Calculated properties

[r2SCAN] Ge1 Mn1 Ru2 [#123]: ρ = 10.27 g/cm^3, signed distance to the hull of all other phases (positive above) = 49 meV atom⁻¹, atomization energy per atom = 5.23 eV per atom, DOS(E_F) = 0.38 per eV per atom
[HSE06] MgCl2·2H2O [#12]: calculated minimum direct band gap = 6.90 eV